{"compound": "aluminium", "space_group": "Fm-3m", "system": "adsorbed atomic C on the (111) surface, unreconstructed, B step (close-packed, triangular microfacet), vicinal (332), terrace width 13.1 Å, 1 C per 8.5 Å of step, C at the step bonded to 1 terrace, 1 step-edge and 2 step-foot Al", "method": "DFT-PBEsol", "vertical distance above the unrelaxed step edge [Å]": -1.36, "signed horizontal distance from the ideal, unrelaxed step edge (downhill positive) [Å]": 1.49, "minimum C-Al distance [Å]": 1.97}
{"compound": "cobalt metal", "space_group": "Fm-3m", "system": "adsorbed atomic N on the (111) surface, unreconstructed, B step (close-packed, triangular microfacet), vicinal (332), terrace width 11.3 Å, 1 N per 7.3 Å of step, N at the step bonded to 1 terrace, 1 step-edge and 2 step-foot Co", "method": "DFT-PBEsol", "vertical distance above the unrelaxed step edge [Å]": -0.87, "signed horizontal distance from the ideal, unrelaxed step edge (downhill positive) [Å]": 1.49, "minimum N-Co distance [Å]": 1.78}